DFT results

Si(100)-(2×1), with one F on each dimer atom, etch step (*Si)2(*SiF)SiF + F2(g) → (*Si)(*SiF)SiF2 + *SiF (F2 breaking the Si-Si back bond; doped with As; As in place of a subsurface Si, two bonds from the site), 1.18 nm² cell | r2SCAN+rVV10 (remark: a state is metallic, and so sensitive to the k-mesh; for very heavy doping, and the dopant's effect is uncertain by about 0.1 eV) | change in outward dipole moment per cell after the reaction step and removal of any gaseous product, relative to the surface before the step: -0.04 e Å
AlN(10-10) with each surface Al terminated by one F and each surface N by one H, etch step *NH + HBr(g) → Br (on 1 Al) + *NH-H (HBr splitting its H-Br bond), 0.93 nm² cell | r2SCAN+rVV10 | change in outward dipole moment per cell from the initial surface to the adsorbed products: -0.10 e Å
amorphous SiO<sub>2</sub> with a surface OH density of 4.1 nm⁻², etch step (*O)SiF3 + SF4(g) → *OSF3 + SiF4(g) (SF4 breaking the last Si-O back bond; once the site has reacted with 2 HF), at the Si that starts bonded to F at 1.56, F at 1.57, F at 1.57 and O at 1.60 Å, whose 1.60 Å bond breaks, 1.45 nm² cell | r2SCAN+rVV10 (remark: one patch of a glass that a learned potential made; one site of one small amorphous model; the surface is metastable, as it has a lower form) | change in outward dipole moment per cell after the reaction step and removal of any gaseous product, relative to the surface before the step: -0.03 e Å
a-Si<sub>3</sub>N<sub>4</sub> (4.3 F nm⁻², 4.3 NH nm⁻²), etch step (*N)2SiF2 + CF4(g) → (*N)SiF3 + *N(CF3) (CF4 breaking the Si-N back bond; once the site has reacted with 1 HF), at the Si that starts bonded to F at 1.58, F at 1.58, N at 1.72 and N at 1.74 Å, whose 1.72 Å bond breaks, 1.16 nm² cell | r2SCAN+rVV10 (remark: its edge-sharing tetrahedra may be unusually reactive; one patch of a glass that a learned potential made; one site of one small amorphous model; the surface is metastable, as it has a lower form) | change in outward dipole moment per cell from the initial surface to the adsorbed products: -0.19 e Å
adsorbate-free amorphous InGaZnO<sub>4</sub>, reaction NH3 → NH2* + H* (dissociative adsorption), 1.16 nm² cell | r2SCAN+rVV10 (remark: one patch of a glass that a learned potential made) | change in the cell's outward dipole (with the products adsorbed, from the surface before the step): 0.51 e Å
clean Si(001)-2×1, strained by −3.0% in its plane, neutral C atom on Si's site, 2.22 nm² cell | r2SCAN+rVV10 | change in the cell's outward dipole (with C in the top atomic layer, from the slab with C in the ninth atomic layer): 0.05 e Å | change in the cell's outward dipole (with C in the second atomic layer, from the slab with C in the ninth atomic layer): -0.03 e Å | change in the cell's outward dipole (with C in the third atomic layer (between the dimer rows), from the slab with C in the ninth atomic layer): -0.04 e Å | change in the cell's outward dipole (with C in the fourth atomic layer (between the dimer rows), from the slab with C in the ninth atomic layer): -0.02 e Å | change in the cell's outward dipole (with C in the fourth atomic layer (under a dimer row), from the slab with C in the ninth atomic layer): 0.01 e Å | change in the cell's outward dipole (with C in the sixth atomic layer, from the slab with C in the ninth atomic layer): 0.02 e Å
hydroxylated MgO(111), with 13.1 bridging OH per nm², etch step *Mg + *OH + HCl(g) → *Mg-Cl + H2O(g) (HCl turning OH into H2O), 0.91 nm² cell | r2SCAN+rVV10 (remark: the saddle covers only a later part of the step; the saddle may be that of another motion) | change Δp in the outward component of the cell's electric dipole moment from the starting surface to the activated complex: -1.33 e Å
(10-10) face of GaN with no preadsorbed species, etch step CH3Cl(g) → CH3 (on 1 N) + Cl (on 1 Ga) (CH3Cl breaking its C-Cl bond), 0.99 nm² cell | r2SCAN+rVV10 | change in outward dipole moment per cell from the initial surface to the adsorbed products: -0.18 e Å
4H-SiC(000-1):H surface, neutral P atom on C's site, 0.98 nm² cell | r2SCAN+rVV10 | change in the cell's outward dipole (with P in the top atomic layer, from the slab with P in the fifth atomic layer): -0.24 e Å | change in the cell's outward dipole (with P in the top atomic layer, without that site's H, from the slab with P in the fifth atomic layer): -0.20 e Å
Si<sub>0.5</sub>Ge<sub>0.5</sub>(100)-(2×1):F (one F per dimer atom), etch step (*Si)SiF3 + HF(g) → *SiH + SiF4(g) (HF breaking the last Si-Si back bond; once the site has reacted with 2 F2), at the Si that starts bonded to F at 1.56, F at 1.58, F at 1.59 and Si at 2.34 Å, whose 2.34 Å bond breaks, 1.22 nm² cell | r2SCAN+rVV10 (remark: may include the relief of strain in an etched pit; one random arrangement of the alloy; other bonds change too) | change in outward dipole moment per cell after the reaction step and removal of any gaseous product, relative to the surface before the step: 0.04 e Å
amorphous Si2N2O with 1.7 NH2, 3.4 OH and 3.4 NH per nm², etch step (*NH)2(*O)SiF + HF(g) + HF(g) → (*NH)(*O)SiF2 + *NH2 + HF(g) (HF breaking the Si-N back bond, with a second HF as the proton's relay), at the Si that starts bonded to F at 1.59, O at 1.64, N at 1.69 and N at 1.71 Å, whose 1.71 Å bond breaks, 1.18 nm² cell | r2SCAN+rVV10 (remark: one patch of a glass that a learned potential made; one site of one small amorphous model; the saddle covers only a later part of the step; the saddle covers only part of the step; the surface is metastable, as it has a lower form) | change Δp in the outward component of the cell's electric dipole moment from the starting surface to the activated complex: -0.47 e Å | Hirshfeld atomic charge q(N) of the reacting atom at the TS: -0.19 e | Hirshfeld atomic charge q(Si) of the reacting atom at the TS: 0.55 e
hydrogen-passivated silicon (110) surface, neutral Sb atom on Si's site, 1.25 nm² cell | r2SCAN+rVV10 | change in the cell's outward dipole (with Sb in the top atomic layer, from the slab with Sb in the sixth atomic layer): 0.49 e Å | change in the cell's outward dipole (with Sb in the second atomic layer, from the slab with Sb in the sixth atomic layer): 0.38 e Å | change in the cell's outward dipole (with Sb in the third atomic layer, from the slab with Sb in the sixth atomic layer): 0.25 e Å | change in the cell's outward dipole (with Sb in the fourth atomic layer, from the slab with Sb in the sixth atomic layer): 0.15 e Å | change in the cell's outward dipole (with Sb in the top atomic layer, without that site's H, from the slab with Sb in the sixth atomic layer): 0.06 e Å
hydroxylated monoclinic ZrO2(001), with 7.5 bridging OH per nm², reaction O-H* + HfCp(NMe2)3 → O-Hf(C5H5)(NMe2)2* + HNMe2 (first ligand exchange), 1.07 nm² cell | r2SCAN+rVV10 (remark: crowded by its periodic images) | change in outward electric dipole moment per cell on forming the activated complex from the unreacted surface: 0.25 e Å | Hirshfeld atomic charge q of the H reaction center at the transition state: 0.07 e | Hirshfeld atomic charge q of the Hf reaction center at the transition state: 0.90 e | Hirshfeld atomic charge q of the N reaction center at the transition state: -0.20 e